Simulation summary

formula, symmetry, case, functional, computed band-gap energy [eV]
double perovskite Ca2O6SbSc (010) surface, -, 8.5 Å thick film, HSE, 3.95
cobalt, -, "thin (0001)-oriented layer, thickness ≈ 10 Å", HSE, 0.00
GeMo4Si2V (101) surface, "I4/mcm, no. 140", 6.5 Å thick film, GGA-PBEsol, 0.00
C4Nb3Y2, "C2/m, no. 12", -, r²SCAN, 0.00